crystal; symmetry; case; functional; remark; result
C₆VZr₅; C2/m, monoclinic; in the HfZr₅C₆ lattice; PBEsol+DMFT; -; "maximum long-time d-shell magnetic moment in the paramagnetic phase 0.210 Bohr magnetons; largest instantaneous d-shell moment m_inst 1.752 Bohr magnetons; quasiparticle mass renormalisation 1.104"
Cr₂Ge₂Sc; I4/mmm, tetragonal; under biaxial strain of -1.5% in the (001) plane; r2SCAN; -; relative change in the (001) interplanar spacing 0.917 %
CrS₄Se₂V₂; P3m1, trigonal; under biaxial strain of +0.75% in the (0001) plane; rev-vdW-DF2; -; "density of states within about 0.2 eV of the Fermi energy 0.490 states/eV per atom; degree of spin polarisation around E_F -35.53 %; highest spin magnetic moment among all atomic sites 0.708 Bohr magnetons; strain energy per atom 1.136 meV atom⁻¹; average in-plane stress (tensile positive) 1.505 GPa"
C₄H₉PO₄S; Pc, monoclinic; +1% strain applied along the [001] axis; HSE06+D3(BJ); -; "calculated minimum direct band gap 5.433 eV; reciprocal of the direction-averaged inverse hole effective mass 1.748 m₀"
NbPt₄Se₈Te₂; P3m1, trigonal; -; optB88-vdW; -; density of states within about 0.4 eV of the Fermi energy 0.328 states/eV per atom
Al₅Co₄Mn; P4/mmm, tetragonal; -; PBEsol; -; average volume per atom 11.5 Å³ per atom
O₄PtZr; I4₁md, tetragonal; -; B3PW91; -; calculated energy band gap 3.01 eV
BiErZr; P4/nmm, tetragonal; at 1.5 GPa; HSE06; doubtful; density of states within about 0.2 eV of the Fermi energy 1.206 states/eV per atom
Ag₃GeS₄; Pmn2₁, orthorhombic; +1% strain applied along the [001] axis; PET-MAD-S 1.6 (machine-learned potential); -; average volume per atom 22.5 Å³ per atom
RbKCdO2; I4mm; -1.5% biaxial strain in the (001) plane; PBEsol; -; "reciprocal of the direction-averaged inverse hole effective mass 1.895 m₀; median of the energy distribution of optical transitions 5.505 eV; strain energy per atom 1.595 meV atom⁻¹; average in-plane stress (tensile positive) -0.654 GPa"
AuSr₄Zn₃; Pmm2, orthorhombic; -; SevenNet-0 (machine-learned potential); -; formation energy -0.38 eV atom⁻¹
Ga₁₂Nb; Im-3, cubic; -; BEEF-vdW; -; formation energy -0.05 eV atom⁻¹
Au₃Cu₂Sn; Cmmm, orthorhombic; -; LDA; -; density of states within about 0.2 eV of the Fermi energy 0.290 states/eV per atom
marcasite-type ruthenium dinitride; -; -; r2SCAN; -; average volume per atom 9.0 Å³ per atom
Ge₂Hf₃Ni₃Si; P-62m, hexagonal; -; PET-OMat-S (machine-learned potential); -; bulk modulus 156 GPa
As₅Ga; Cc, monoclinic; at 8 GPa; rev-vdW-DF2; -; average volume per atom 18.9 Å³ per atom